* (11-20) Co3Cu2Ni surface [P-6m2], 6.2 Å film: HSE06 (remark: doubtful: the run may have ended in a false, metastable or unconverged electronic or spin state) vacuum work function 4.31 eV
* Mg2Au9 [C2/m], (001) surface, 6.2 Å film: HSE06 vacuum work function 4.83 eV
* Au3MgZr2, (101)-cut slab, about 12 Å thick ({301} on the underlying tetragonal axes): PBEsol vacuum work function 4.03 eV
* (110) Al2InNi3 surface [P4/mmm], 6.2 Å film: r2SCAN+rVV10 vacuum work function 4.79 eV
* (001) BaNiSn surface [P213], 13.7 Å film: r²SCAN vacuum work function 2.99 eV
* Ba3Sr [C2/m], (100) surface, 15.3 Å film: r2SCAN+D3(BJ)+SOC vacuum work function 2.30 eV
* (101) MoNZr surface [P4/nmm], 11.8 Å film: HSE06 vacuum work function 4.09 eV
* (001) Br2I4Rb2Tc surface [C2/m], 18.9 Å film: TASK (remark: doubtful: a label or description may not fit the structure that was computed) vacuum work function 5.23 eV
* (111) InTi3 surface [Pm-3m], 9.5 Å film: r²SCAN vacuum work function 4.36 eV
* (100) CaGe2PtSi surface [I4mm], 4.4 Å film: LDA (remark: doubtful) vacuum work function 4.39 eV
* (010) HfNiSi2Ta surface [C2/m], 7.6 Å film: PBEsol vacuum work function 4.47 eV
* NbIr4Al5 [P4/mmm], (110) surface, 4.2 Å film: PBEsol vacuum work function 4.85 eV
* (001) BBaPd4 surface [Pnma], 6.0 Å film: r²SCAN vacuum work function 2.81 eV
* V4Pd5 [I4/mmm], (001) surface, 3.7 Å film: r2SCAN+SOC vacuum work function 4.43 eV
* Co3Cu, (11-20) film, about 7 Å thick ({110} on the underlying cubic axes), with Pd for the outermost Cu: PBEsol vacuum work function 4.54 eV
* (110) AgAuSn surface [F-43m], 9.0 Å film: rVV10 vacuum work function 4.62 eV